1. ordered Ga2S0.5Te2.5 [No. 12]: GGA-PBEsol average Ga-site bond length (6 nearest neighbors) 2.771 Å